DFT results

formula	symmetry	method	G [GPa]	Young's modulus E [GPa]
AsGa₃O₇	R3m, #160	r2SCAN+rVV10	66	175
Ta₂W₅	R3̄m, #166	LDA	131	343
Cu2Ni3Se8	C2/m	r2SCAN+rVV10	26	70
NdBrF2	P21/m	r2SCAN+rVV10	27	71
CaNiPd3O8	R-3m	r2SCAN+U	47	119
Al₆MgPd	P4/mmm, #123	r2SCAN	33	86
InGaAl2O6	Cm	r2SCAN	79	206
AsAuK₂S₄	P2₁/m, #11	r2SCAN+rVV10	10	25